Crystal  Case  Theory  Remark  F-C bond distance [Å]  Height z (z = 0 at the top heavy atom of the adsorbate-free surface) [Å]
bare a-InGaZnO4  F atom (in a molecule with no bond to the surface; bonded to C; one of 8 alike) of intact adsorbed octafluorocyclobutane, coverage 0.86 × 10¹⁴ cm⁻²  r2SCAN+rVV10  one small patch, and a learned potential made the glass  1.32  1.5